First-principles data

Y₂BiSbO₆ (R3, no. 146)
functional: DFT-HSE06
remark: doubtful
alloy formation enthalpy from the R3c parent compounds YBiO₃ and YSbO₃: 8.066 meV per atom